Calculated properties

the magnesium titanium oxide Mg$_6$TiO$_8$ (space group Fm-3m) was studied in DFT-r2SCAN, where its mean atomic volume equals 9.9 Å³ per atom.